Simulation summary

Q: What does r²SCAN+rVV10 give for tBuOH adsorbed on Si0.5Ge0.5(100)-(2×1), with one H on each dimer atom (coverage 0.82 per nm², intact) (remark: one random arrangement of the alloy; at best metastable, as a reacted form is lower in r2SCAN+rVV10)?
A: The minimum nonbonded H(ads)···Ge(surf) distance is 2.92 Å.

Task: estimate the r²SCAN+rVV10 result for HNMe2 adsorbed on Ge(100)-(2×1), with one H on each dimer atom (coverage 0.78 per nm², intact).
Answer: minimum nonbonded H(ads)···Ge(surf) distance 3.03 Å